Pbcn HfO2 (100) slab in vacuum (8 cation layers), Miller indices referred to a 4.9 × 5.7 × 5.2 Å cell, clean surface by r2SCAN+rVV10 (remark: not checked against measurements; the k-mesh can miss a band edge) => energy from the valence band maximum to the vacuum level (average of both surfaces) 7.71 eV, mean electron affinity of the two faces 3.18 eV, calculated energy gap (counting any surface states) 4.53 eV
free-standing (001) slab of tetragonal (P42/nmc) ZrO2 with 6 cation layers, indexed in a 3.6 × 3.6 × 5.2 Å basis, double-sided NH3 adsorption, 2 per side per 26 Å² cell by one-shot HSE06 on r2SCAN+rVV10 orbitals and geometries (remark: not checked against measurements; it may have no barrier to the lower form; sensitive to the arrangement of H; only metastable; the k-mesh can miss a band edge) => energy from the valence band maximum to the vacuum level (average of both surfaces) 5.22 eV
freestanding (010)-oriented Hf0.5Zr0.5O2 thin film 6 cation layers thick, cut from the ferroelectric orthorhombic Pca2_1 phase, Ps along c, interleaved Hf and Zr atomic layers, double-sided HCl adsorption, 1 per side per 27 Å² cell by one-shot HSE06 on r2SCAN+rVV10 orbitals and geometries (remark: not checked against measurements; sensitive to the arrangement of H; the k-mesh can miss a band edge) => energy from the valence band maximum to the vacuum level (average of both surfaces) 8.48 eV, mean electron affinity of the two faces 3.35 eV, calculated energy gap (counting any surface states) 5.13 eV